compound, space group, method, result
Ga2Al2In3P7, Imm2, DFT (r2SCAN), hole conductivity effective mass (directional harmonic mean) 0.258 mₑ; largest normal-mode wavenumber at the simulation cell's Brillouin-zone center 434.4 cm-1; ΔE_mix vs. Imm2 Ga2Al5P7 and Imm2 Ga2In5P7 1.939 meV/atom
Nb3W2Al, "P4/mmm, tetragonal", PET-OMat-S (machine-learned potential), polycrystalline shear modulus in the Voigt-Reuss-Hill approximation 64.45 GPa; isotropic Young's modulus in the Voigt–Reuss–Hill (VRH) scheme 173.5 GPa; elastic constant C11 284.8 GPa; elastic constant C12 149.8 GPa; elastic constant C13 139.6 GPa; elastic constant C33 264.4 GPa